According to HSE06, Agᵢ migration in zinc telluride (ZnTe) (zinc-blende, q = +1) (remark: this method missed its lab check) has a three-dimensional diffusion barrier of 0.25 eV.
At the r²SCAN level, W migration by the interstitial mechanism in TiO2 [I41/amd] (anatase, charge +4) shows a three-dimensional migration energy of 2.06 eV.
According to HSE06, oxygen vacancy (V_O) diffusion in calcium oxide (CaO) (rock-salt, q = +2) (remark: not checked against measurements) has a migration energy for a single jump over the shortest distance (3.39 Å) of 1.82 eV.
According to CCSD(T) embedded in RPA+, diffusion of the S_As-V_As complex in aluminum arsenide (AlAs) (zinc-blende, q = +2) (remark: The guest and the vacancy have formal charges of one sign, so they may repel, and be kept together only by the definition; this method missed its lab check) has a three-dimensional diffusion barrier of 2.45 eV.
At the HSE06 level, diffusion of the C_O-V_O complex in hafnium oxide (HfO₂) (monoclinic, q = 0) (remark: this method missed its lab check) shows a migration barrier along [0 1 0] of 2.76 eV.
At the RPA+ on r²SCAN's orbitals level, Ti migration by the interstitial mechanism in BAs (zinc-blende, charge 0, unpaired electrons: 2) (remark: r2SCAN's own value at that k-point differs by 0.39 eV from that with the cell's usual sampling, so the defect's levels disperse or its state differs; this method missed its lab check) shows a three-dimensional diffusion barrier of 2.99 eV.
According to r²SCAN, Pᵢ migration in gallium arsenide (GaAs) (zinc-blende, q = -1) has a three-dimensional diffusion barrier of 0.88 eV.
At the r²SCAN level, Mo migration by the interstitial mechanism in SiC (3C, charge 0) (remark: this method missed its lab check) shows a three-dimensional diffusion barrier of 2.35 eV.
According to HSE06, diffusion of the Hf_La-V_La complex in lanthanum oxide (La₂O₃) [P3̄m1, No. 164] (hexagonal, q = -2) has a barrier to migration along the (0 0 1) plane of 1.68 eV and a highest transition state energy for dopant hopping of 1.66 eV.
According to HSE06, Pᵢ migration in boron nitride (BN) (zinc-blende, q = -1) (remark: The r2SCAN search in the smaller supercell gave a path whose top lies 0.3 eV above this path's highest saddle in that same cell; this method missed its lab check) has a three-dimensional diffusion barrier of 5.73 eV.
According to HSE06, Nᵢ migration in germanium dioxide (GeO₂) [P3₁21, No. 152] (α-quartz, q = +3) has a migration barrier along [0 0 1] of 0.97 eV.
According to HSE06, C migration by the interstitial mechanism in MgO [Fm-3m] (rock-salt, charge +4) has a three-dimensional migration energy of 2.69 eV.
At the r²SCAN level, O migration by the vacancy mechanism in Y2O3 (bixbyite, charge +2) (remark: not checked against measurements) shows a migration energy for a single jump over the shortest distance (2.92 Å) of 0.97 eV.
At the r²SCAN level, diffusion of the Re_Co-V_Co complex in cobalt disilicide (CoSi₂) [Fm3̄m, No. 225] (fluorite-type) shows a three-dimensional migration energy of 2.49 eV and a highest transition state energy for dopant hopping of 1.87 eV.
According to r²SCAN, C migration by the interstitial mechanism in CaF2 [Fm-3m] (fluorite-type, charge -2, unpaired electrons: 2) (remark: In r2SCAN a form with the displaced host atom further from the guest, or the host further rearranged, lies up to 0.3 eV below the lowest compact form) has a barrier to migration along the (1 1 1) plane of 0.56 eV and a three-dimensional diffusion barrier (upper limit) of 0.71 eV.
At the HSE06 on a learned potential's paths level, zinc vacancy (V_Zn) diffusion in Zn₃MoN₄ [Pmn2₁, No. 31] (ion charge: 2, path: the easiest) shows a migration energy ΔEm of 1.25 eV.